DFT (PBEsol) predicts that the (110) facet of L10 VPt (17.0 Å thick layer) has a N(E) within ~0.2 eV of E_F of 0.905 states/eV per atom.

HSE06 hybrid DFT predicts that the (112̄0) facet of rhombohedral PdNi₃ [R3̄m] (3.9 Å thick layer) has a N(E) within ~0.2 eV of E_F of 0.255 states/eV per atom, a DOS spin polarization near E_F of -1.81 % and a largest atomic spin magnetic moment of 1.227 μ_B.

r2SCAN meta-GGA gives the (112̄0) facet of rhombohedral BaRh₂Zn [R3m] (4.4 Å thick layer) a N(E) within ~0.2 eV of E_F of 0.786 states/eV per atom.

WC gives a (100) film of Ta4W (about 7 Å thick ({210} on the underlying cubic axes), with Mo for the outermost Ta) a N(E) within ~0.2 eV of E_F of 0.966 states/eV per atom.

r2SCAN+SOC gives the (110) surface of Rh3Pd [P4/mmm] (5.7 Å film) a N(E) within ~0.2 eV of E_F of 1.686 states/eV per atom.

HSE12 predicts that the (10-10) surface of TaWGe [P-62m] (18.3 Å film) has a N(E) within ~0.2 eV of E_F of 0.302 states/eV per atom.

DFT (PBEsol) gives the (010) facet of monoclinic ordered Hf₀.₅Ti₀.₅Si₀.₅Ge₀.₅ [P2₁/m] (3.7 Å thick layer) a N(E) within ~0.2 eV of E_F of 1.242 states/eV per atom.

SOGGA predicts that the (110) facet of tetragonal Co₂CuAl₃ [P4/mmm] (8.0 Å thick layer) has a N(E) within ~0.2 eV of E_F of 0.616 states/eV per atom.

HSE06 hybrid DFT gives the (010) facet of orthorhombic VPd₅ [Cmmm] (22.8 Å thick layer) a N(E) within ~0.2 eV of E_F of 0.481 states/eV per atom, a DOS spin polarization near E_F of 37.30 % and a largest atomic spin magnetic moment of 1.987 μ_B.

DFT (PBEsol) predicts that the (110) facet of orthorhombic Mn₅Fe₂Ni₃ [Cmmm] (9.3 Å thick layer) (remark: doubtful) has a N(E) within ~0.2 eV of E_F of 1.037 states/eV per atom, a DOS spin polarization near E_F of 15.63 % and a largest atomic spin magnetic moment of 3.670 μ_B.

DFT (PBEsol) predicts that the (100) facet of monoclinic Ti₆RhNi₅ [C2/m] (19.1 Å thick layer) has a N(E) within ~0.2 eV of E_F of 1.157 states/eV per atom.

vdW-DF2 predicts that the (112̄0) facet of rhombohedral Rh₂Co₄Pt [R3m] (6.5 Å thick layer) has a N(E) within ~0.2 eV of E_F of 1.405 states/eV per atom, a DOS spin polarization near E_F of -26.19 % and a largest atomic spin magnetic moment of 1.855 μ_B.